SnTe [P6₃/mmc]; RPA@r2SCAN; energy relative to the I4/mmm phase: 3.10 meV atom⁻¹